rhombohedral TlTaF6 in R-3m, no. 166 / PBEsol / volume: 17.2 Å3/atom
monoclinic lanthanum yttriate (LaYO3) in P2_1/m, no. 11 / LDA / volume: 14.2 Å3/atom
monoclinic Cd2Ge2AsP3 in C2, no. 5 / vdW-DF-cx / volume: 23.4 Å3/atom
orthorhombic ordered Sn0.5Ge0.5O2 in Pmmm, no. 47 / r²SCAN / volume: 10.8 Å3/atom